Calculated properties

Task: estimate the HISS result for a complex of added hydrogen and a trivalent silicon center (back-bonded to three C) near the interface in structural model 2 of SiO2-covered polar-face 4H-SiC (0.8 Å from the SiO2/4H-SiC(0001) Si-face interface (interface 1), on the 4H-SiC side) (remark: one site in one model; shallow levels aren't counted; a lower structure may be missing).
Answer: q (stable for all EF in the 4H-SiC gap) 0.00 e